Computed values

DFT-r2SCAN gives FeRuAlSi (F-43m) a permittivity at 633 nm (ε1) of 8.0 and a permittivity at 633 nm (ε2) of 16.
r2SCAN+rVV10 predicts that NiBi2 intermetallic (Pnma, orthorhombic) has a permittivity at 633 nm (ε1) of -4.1 and a permittivity at 633 nm (ε2) of 28.
DFT-r2SCAN gives YIr2Ge2 (yttrium iridium germanide) (I4/mmm, tetragonal) a permittivity at 633 nm (ε1) of 5.1 and a permittivity at 633 nm (ε2) of 16.
DFT-r2SCAN predicts that Sc12Ni5Ga intermetallic (Immm, orthorhombic) has a permittivity at 633 nm (ε1) of -2.1 and a permittivity at 633 nm (ε2) of 18.
DFT-r2SCAN predicts that EuGdH4 (P4/mmm) has a permittivity at 633 nm (ε1) of 1.5 and a permittivity at 633 nm (ε2) of 3.0.
DFT-r2SCAN gives Ni4CuAl3 intermetallic (P4/mmm, tetragonal) a permittivity at 633 nm (ε1) of -5.9 and a permittivity at 633 nm (ε2) of 12.
DFT-r2SCAN gives La3CoGe (lanthanum cobalt germanide) (P21/m, monoclinic) a permittivity at 633 nm (ε1) of 4.9 and a permittivity at 633 nm (ε2) of 21.
DFT-r2SCAN predicts that Fe2RhIr intermetallic (P4/mmm, tetragonal) has a permittivity at 633 nm (ε1) of 9.7 and a permittivity at 633 nm (ε2) of 55.
DFT-r2SCAN gives Y2Ir3Ge5 (Ibam) a permittivity at 633 nm (ε1) of 5.6 and a permittivity at 633 nm (ε2) of 13.
DFT-r2SCAN predicts that BaCu3Zn9 intermetallic (C2/m, monoclinic) has a permittivity at 633 nm (ε1) of -14 and a permittivity at 633 nm (ε2) of 21.
DFT-r2SCAN predicts that Au2TiAl intermetallic (Fm-3m, cubic) has a permittivity at 633 nm (ε1) of 5.1 and a permittivity at 633 nm (ε2) of 12.
DFT-r2SCAN gives SrPdN (P42/mmc) a permittivity at 633 nm (ε1) of 1.7 and a permittivity at 633 nm (ε2) of 3.6.
DFT-r2SCAN predicts that TaNb2Ge (tantalum niobium germanide) (I-4, tetragonal) has a permittivity at 633 nm (ε1) of 1.4 and a permittivity at 633 nm (ε2) of 25.
DFT-r2SCAN predicts that LaPdGa6 intermetallic (P4/mmm, tetragonal) has a permittivity at 633 nm (ε1) of 1.4 and a permittivity at 633 nm (ε2) of 23.
DFT-r2SCAN predicts that Mg5RhAu2In2 intermetallic (P4/mbm, tetragonal) has a permittivity at 633 nm (ε1) of -18 and a permittivity at 633 nm (ε2) of 18.
DFT-r2SCAN predicts that Ti3TaGe2C2 (P3m1, trigonal) has a permittivity at 633 nm (ε1) of 1.6 and a permittivity at 633 nm (ε2) of 17.